Computed values

* gas-phase protolysis Ni(CH2CHCH2)Cp + H2O2 → Ni(OOH)Cp + CH3CHCH2: transition-state theory with Eckart tunneling on ωB97M-V//ωB97X-D3(BJ) (remark: this method missed its lab check on rates; needs a change of spin, so may be far slower; another path, which needs no crossing of spins, may set the rate) log10 of the rate constant in cm³ molecule⁻¹ s⁻¹ (100 °C, triplet path, high-pressure limit) -21.3, log10 of the rate constant in cm³ molecule⁻¹ s⁻¹ (200 °C, triplet path, high-pressure limit) -19.6, log10 of the rate constant in cm³ molecule⁻¹ s⁻¹ (300 °C, triplet path, high-pressure limit) -18.4, log10 of the rate constant in cm³ molecule⁻¹ s⁻¹ (400 °C, triplet path, high-pressure limit) -17.5
* In substituted for one N atom 2.4 Å below the N-terminated ε-TaN(10-11) surface: RPBE on rescaled rev-vdW-DF2 geometries (remark: the same calculation in rev-vdW-DF2 missed its lab check on pure metals; metastable, as a structure with a displaced host atom lies over 1 eV lower; reference state: metastable, as a structure with a displaced host atom lies over 1 eV lower) segregation energy (from the like site 4.8 Å deep, negative if this site is favored) -0.90 eV
* cubic Y2O3 (Ia-3), Ge_Y-Si_Y, charge +2, on the Y site with 6 O at 2.25 to 2.33 Å, atom: Si with 4 O at 1.66 to 1.69 Å, part of the defect: DFT-r2SCAN Bader charge of Si (ground state) 3.18 e
* hydroxylated α-Al2O3(0001) surface bearing 15.3 bridging OH per nm², reaction O-Si(OEt)3* + H2O → O-Si(OH)(OEt)2* + EtOH (co-reactant's ligand exchange; following O-H* + Si(OEt)4 → O-Si(OEt)3* + EtOH; the grafted Si is bonded to one O of the surface), 1.37 nm² supercell: transition-state theory on HSE06-D3(BJ)//r2SCAN+rVV10 (remark: r2SCAN+rVV10 missed its lab check on barriers) log10 of the rate of crossing the barrier in s⁻¹ (from the gas at 1 Torr, per free site, 100 °C) -13.4, log10 of the rate of crossing the barrier in s⁻¹ (from the gas at 1 Torr, per free site, 200 °C) -10.4, log10 of the rate of crossing the barrier in s⁻¹ (from the gas at 1 Torr, per free site, 300 °C) -8.4, log10 of the rate of crossing the barrier in s⁻¹ (from the gas at 1 Torr, per free site, 400 °C) -7.0, log10 of the rate constant of crossing the barrier in s⁻¹ (from the adsorbed state, 100 °C) -10.2, log10 of the rate constant of crossing the barrier in s⁻¹ (from the adsorbed state, 200 °C) -5.7
* 4H-SiC, defect pair of a Sc atom occupying a Si lattice site and a vanadium atom occupying a Si lattice site, 4H polytype, charge +1, spin 1/2, on the quasi-cubic site of Si and the quasi-cubic site of Si, about C1 symmetry, nucleus: Sc with 5 C at 2.08 to 2.94 Å, part of the defect, 2.17 Å from the atom with the most spin: PBEsol on HSE06 geometries net spin on the atom (in its Voronoi cell) 0.080 electrons
* the aqueous oxidation of the Si-Si bond of Si(OH)F-Si on an edge of a ten-atom cage cut from silicon and capped with H, as on a (100) face (a cluster model of silicon) by H2O2 with HF, 3 further explicit waters, etchant at 1 mol/L, its parts already together, multistep oxidation: ωB97M-V/C-PCM//B3LYP-D4 (remark: this method missed its lab check) Gibbs energy barrier at 25 °C (largest rise from the reactants or any minimum reached first) 72.1 kJ/mol, log10 of the Eyring rate per bond in s⁻¹ (25 °C, 1 mol/L of preassociated etchant) 0.2
* baddeleyite-type HfO2, Ti_Hf-Li_i, q = +1: DFT-r2SCAN (remark: such values missed their lab check, which had only other elements) initial-state Hf 4f binding-energy shift from the perfect crystal (one atom 3.0 Å from the defect's centre) 0.22 eV, initial-state Hf 4f binding-energy shift from the perfect crystal (one atom 3.3 Å from the defect's centre) 0.34 eV, initial-state Hf 4f binding-energy shift from the perfect crystal (one atom 3.4 Å from the defect's centre) 0.21 eV, initial-state Hf 4f binding-energy shift from the perfect crystal (one atom 3.6 Å from the defect's centre) 0.35 eV, initial-state Hf 4f binding-energy shift from the perfect crystal (one atom 3.7 Å from the defect's centre) 0.26 eV
* initially bare amorphous InGaZnO4, after adsorbing 7.7 HBr per nm², 1.16 nm² cell: r2SCAN+rVV10 (remark: a rebuilt layer, which a real surface needn't reach; one patch of a glass that a learned potential made) mean Bader charge before the modification (lifted surface Zn bonded to 2 Br of the added atoms) 1.28 e, mean Bader charge after the modification (lifted surface Zn bonded to 2 Br of the added atoms) 1.18 e, mean length of the intact back bonds to O before the modification (lifted surface Zn bonded to 2 Br of the added atoms) 1.822 Å, mean length of the intact back bonds to O after the modification (lifted surface Zn bonded to 2 Br of the added atoms) 2.087 Å
* amorphous multicomponent oxide with In, Ga and Zn cations in a mole ratio of 4:1:1, O atom (neighbours Ga at 1.85 Å (which has 4 O), In at 2.06 Å (5 O), In at 2.14 Å (5 O); 2.33 Å from the defect) at an O vacancy (charge +2; the missing O was bonded to 2 In and 1 Ga; nearest metals In at 2.5 Å, Ga at 2.6 Å, In at 2.6 Å, In at 3.2 Å and In at 3.5 Å), smeared by 1 eV, energy axis anchored to the peak position measured for ZnO: r2SCAN with a full core hole (remark: such values missed their lab check; a learned potential made the glass) onset of the O K-edge absorption (where the cross-section reaches 0.25 Mb) 532.07 eV, centroid of the O K-edge absorption (over 528 to 548 eV) 538.42 eV, peak energy of the O K-edge absorption (1st of 3 peaks) 533.7 eV, peak energy of the O K-edge absorption (2nd of 3 peaks) 538.6 eV, peak energy of the O K-edge absorption (3rd of 3 peaks) 544.2 eV
* aqueous conversion of [Hg(C2O4)2(H2O)2]²⁻ (distorted square pyramidal, singlet, ligand bound by 3 carboxyl O) to [Hg(C2O4)2(H2O)]²⁻ (square pyramidal, singlet, ligand bound by 4 carboxyl O), balanced by liquid water; ligand, in any protonation state: oxalate: ωB97M-V/SMD//B3LYP-D4 with no outer waters (remark: not checked against measurements) standard Gibbs energy change at 25 °C -17.7 kJ/mol
* amorphous Ga-Zn mixed oxide with a molar Ga-to-Zn ratio of 1:5, Zn atom (bonded to 4 O; 3.81 Å from the defect) at an O vacancy with one H 2.1 Å away (charge -1; as H on metal; the missing O was bonded to 1 Ga and 2 Zn; the metals nearest to the vacant site are Ga at 1.4 Å, Zn at 1.7 Å, Zn at 1.7 Å, Zn at 2.9 Å and Ga at 3.2 Å): LAK on r2SCAN geometries (remark: such values missed their lab check; a learned potential made the glass; metals trap two of the electrons, and in HSE06 such forms are almost never as stable as charge +1) quadrupole coupling C_Q of ⁶⁷Zn 21.8 MHz
* one carbon atom introduced into the amorphous Ru37Ta37N26 structure, single cell, highest saddle of the easiest percolating path, local environment Ru(1.83), Ru(1.88), Ru(2.02), Ru(2.11) Å, no ZPE: RPBE on rescaled r2SCAN geometries (remark: not checked against measurements; an unconverged hop may be higher; for H in metallic glasses such barriers are mostly above the measured ones; a learned potential made the glass) activation energy of permeation (per atom, from diamond) 1.41 eV, activation energy of diffusion 1.69 eV
* the gas-phase ligand exchange Al(CH3)2Cl + SiH2I2 → Al(CH3)2I + SiH2ClI: ωB97M-V//ωB97X-D3(BJ) (remark: not checked against measurements) activation enthalpy at 298 K (from separated reactants, singlet path) 42.6 kJ/mol
* Ga2O3 in the amorphous phase, O atom (bonded to 3 Ga; 3.61 Å from the defect) (the higher in shift of 2 such) at interstitial H (charge -1; as a hydroxyl; nearest metals Ga at 2.4 Å, Ga at 2.6 Å, Ga at 3.0 Å, Ga at 3.4 Å and Ga at 3.4 Å): DFT-r2SCAN (remark: not checked against measurements; a learned potential made the glass; metals trap two of the electrons; includes a lasting rearrangement of the glass; without the cell's charged background, about 0.2 eV higher per unit of positive charge; with the core hole its sign may differ) initial-state O 1s binding-energy shift (relative to its element's mean in the defect-free film) 0.48 eV, initial-state O 1s binding-energy shift (relative to the same atom without the defect) -0.11 eV
* hexagonal Ti2AlC (P63/mmc), vacancy-assisted Re migration, substituting for Al, as a complex with a vacant Al site: RPBE on r2SCAN geometries (remark: not checked against measurements; activation energies built on it missed their lab check) migration barrier (within the (001) plane) 0.75 eV, top of the highest hop in which the guest moves (above the lowest guest-vacancy pair) 0.75 eV
* amorphous In-Ga-Zn oxide (In:Ga:Zn = 3:1:1), In atom (bonded to 5 O; 3.77 Å from the defect) at an O vacancy with one H 2.1 Å away (charge -1; as H on metal; the missing O was bonded to 1 In and 3 Zn; the metals nearest to the vacant site are Zn at 1.6 Å, Zn at 1.9 Å, In at 2.0 Å, Zn at 2.7 Å and Zn at 3.3 Å): DFT-r2SCAN (remark: such values missed their lab check, which had only other elements; a learned potential made the glass; it may ionize in a larger cell; metals trap two of the electrons, and in HSE06 such forms are almost never as stable as charge +1) quadrupole coupling C_Q of ¹¹⁵In 218 MHz, field-gradient asymmetry η 0.41
* amorphous In-Zn mixed oxide with a molar In-to-Zn ratio of 1:2, Zn atom (bonded to 4 O; 3.24 Å from the defect) at an O vacancy holding two H (charge 0; as two H on metals; the missing O was bonded to 2 In and 2 Zn; nearest metals Zn at 1.9 Å, In at 2.4 Å, Zn at 2.6 Å, In at 2.8 Å and Zn at 3.0 Å): HSE06 on r2SCAN geometries (remark: such values missed their lab check; a learned potential made the glass) quadrupole coupling C_Q of ⁶⁷Zn 23.9 MHz
* inverse spinel Zn2SnO4 (P4122), point defect Ba_Sn: DD-RSH-CAM distance from the Ba atom to its nearest neighbour, O (charge 0) 2.37 Å, displacement of the Ba atom from the lattice site (charge 0) 0.40 Å, distance from the Ba atom to its nearest neighbour, O (charge -1) 2.37 Å, displacement of the Ba atom from the lattice site (charge -1) 0.41 Å, distance from the Ba atom to its nearest neighbour, O (charge -2) 2.39 Å, displacement of the Ba atom from the lattice site (charge -2) 0.36 Å
* oxygen vacancy near the interface between Al2O3 and As-terminated GaAs(001), a-Al2O3 region, 1.8 Å from interface 1 (top face of As-terminated GaAs(001) facing Al2O3), 3-fold coordinated to Al: TASK (remark: one site in one model; a metastable level in HSE06; the glass itself may hold the carrier; the same calculation in HSE06 missed its lab check) transition level above valence band of GaAs (0/-1) 1.43 eV, transition level above valence band of GaAs (-1/-2) 1.44 eV
* Pca2₁ ZrO2 with Y on 6.25% and W on 3.12% of the cation sites, zero pressure, one Zr29Y2WO64 SQS: DFT-HSE06 (remark: not checked against measurements) mean optical permittivity 4.68
* α-cristobalite SiO2(101) surface with 4.9 single silanol groups per nm², band of the bend of CH bonded to two O (the lower in wavenumber of 2 such; one mode per cell) at the reacting site after the step O-Ru(C5H5)* + HCOOH → O-Ru(O2CH)* + CpH (earlier: RuCp2 binds at O-H and loses Cp as CpH), cell area 1.6 nm²: rev-vdW-DF2 (remark: such values missed their lab check in r2SCAN+rVV10; the product may have lower forms) harmonic wavenumber 933 cm-1
* elementary step SiH3Cl* → SiH2Cl* + H* on the Co/Si-terminated CoSi(100) surface precovered by 2.6 acac nm⁻², 1.56 nm² cell, acac: acetylacetonate: RPBE//rev-vdW-DF2 (remark: the barrier may be too high, as the path starts above the reactants' lowest state; the reactant is unbound in this method, so this means little) activation barrier from the adsorbed reactant 0.59 eV
* the reaction cyclo[CH2CH2CH2CHCHCH]* → chd* + H* on Si-terminated hexagonal MoSi2(10-11), chd: 1,3-cyclohexadiene: RPBE//rev-vdW-DF2 (remark: not checked against measurements) reaction energy (each species adsorbed separately) -0.05 eV
* c-Si, S_Si-F_i, total magnetic moment 0 μB for q = +1 and 1 μB for q = 0: DFT-r2SCAN (remark: it has rearranged away from the named sites; depends on the cell's size; this method missed its lab check) transition level above valence band (+1/0) 0.73 eV, transition level below conduction band (+1/0) 0.04 eV
* amorphous multicomponent oxide with In, Ga and Zn cations in a mole ratio of 2:1:3, O atom (bonded to 2 In and 1 Ga; 3.95 Å from the defect) at interstitial H (charge +1; as a hydroxyl; nearest metals Zn at 2.4 Å, Zn at 2.5 Å, In at 2.5 Å, Ga at 2.7 Å and In at 2.7 Å): HSE06 on r2SCAN geometries (remark: such values missed their lab check; a learned potential made the glass; includes a lasting rearrangement of the glass) quadrupole coupling C_Q of ¹⁷O 4.42 MHz
* bare Cu(110), band of the rock of CH3 bonded to Si (mixed with the antisymmetric Si-C stretch of CH3 bonded to Si; the lower in wavenumber of 2 such; 4 modes per cell) at the reacting site after the step SiMe3(NMe2) → SiMe3* + NMe2*, 1.1 nm² cell: rev-vdW-DF2 (remark: not checked against measurements; the product may have lower forms) infrared intensity (per cell, field normal to the surface) 0.4 km/mol
* trigonal Ni2Al3 (P-3m1), freestanding 1.8 nm thick membrane with (10-10) surface orientation, made, 16-atomic-layer slab, Al termination on both surfaces, 300 K, current ∥ [0001]: PBEsol on rescaled r2SCAN geometries (remark: not checked against measurements) ballistic conductance per width 8.36 G₀/nm, ballistic conductance per cross-sectional area 0.360 ×10¹⁵ S/m², ratio to the bulk's ballistic conductance per area 0.778, ratio to the bulk's conductivity (at the same constant relaxation time) 0.640
* amorphous Ga-Zn mixed oxide with a molar Ga-to-Zn ratio of 5:1, Ga atom (bonded to 4 O; 1.96 Å from the defect) at an O vacancy (charge +2; the missing O was bonded to 2 Ga and 1 Zn; nearest metals Ga at 2.0 Å, Ga at 2.1 Å, Zn at 2.5 Å, Ga at 3.6 Å and Zn at 3.7 Å): DFT-r2SCAN (remark: such values missed their lab check; a learned potential made the glass; the sign means little, as η is near 1) quadrupole coupling C_Q of ⁷¹Ga -24.4 MHz, field-gradient asymmetry η 0.98
* Rh (Fm-3m), Cu-O pair (Cu on Rh's site and interstitial O), 108-site supercell, 3.17 Å apart, sharing 2 host neighbours, O beside 4 Rh: DFT-r2SCAN (remark: not checked against measurements) binding energy (positive if they attract) 0.041 eV
* Al(C2H5)2Cl adsorbed on Al-terminated NiAl(100): r2SCAN+rVV10//rev-vdW-DF2 (remark: the same calculation in rev-vdW-DF2 missed its lab check on binding energies; some starts fell apart, so it may be short-lived) harmonic free energy of adsorption at 10 Pa (200 °C) -0.92 eV, harmonic free energy of adsorption at 10 Pa (300 °C) -0.64 eV, harmonic free energy of adsorption at 10 Pa (400 °C) -0.37 eV
* amorphous multicomponent oxide with In, Ga and Zn cations in a mole ratio of 5:1:6, Zn atom (bonded to 4 O; to 5 O without the defect; 2.78 Å from the defect) at an O vacancy holding two H (charge 0; as two H on metals; the missing O was bonded to 1 In and 2 Zn; nearest metals Zn at 1.9 Å, In at 2.1 Å, Zn at 2.1 Å, Zn at 2.8 Å and Zn at 3.0 Å): LAK on r2SCAN geometries (remark: such values missed their lab check; a learned potential made the glass; includes a lasting rearrangement of the glass) quadrupole coupling C_Q of ⁶⁷Zn -23.7 MHz
* zincblende InAs, point defect Mo_In, defect conc. 1E20/cm3, q = +1, 2 unpaired e⁻, excl. free-carrier scattering: r2SCAN + T-matrix and Boltzmann transport (remark: this method missed its lab check on dopants that give free carriers; the defect's scattering is probably a little low; leaves out scattering by the defect's spin or reorientation; the host's gap nearly or wholly closes in this functional) lattice thermal conductivity at 300 K (free paths limited by boundaries to 20 nm) 2.90 W/(m K), lattice thermal conductivity at 300 K (free paths limited by boundaries to 100 nm) 6.15 W/(m K), lattice thermal conductivity at 300 K (free paths limited by boundaries to 1000 nm) 12.2 W/(m K)